- Li2AuP (P63/mmc): DFT-PBE lattice constant a 4.294 angstrom, c-axis lattice parameter 7.795 angstrom